CoOTeZn (R3m, no. 160) by r2SCAN (remark: doubtful: it includes the strain energy of another functional's geometry) → E_form -0.55 eV per atom
Au2HgPb (P-6m2), at 0.5 GPa by PET-OMat-S (machine-learned potential) → mean atomic volume 25.2 Å^3/atom
zincblende CSn (F-43m, no. 216) by LDA → mean atomic volume 15.2 Å^3/atom
simple cubic Sn by LDA → near-Fermi-level density of states (DOS, window half-width ≈ 0.4 eV) 0.539 states/eV per atom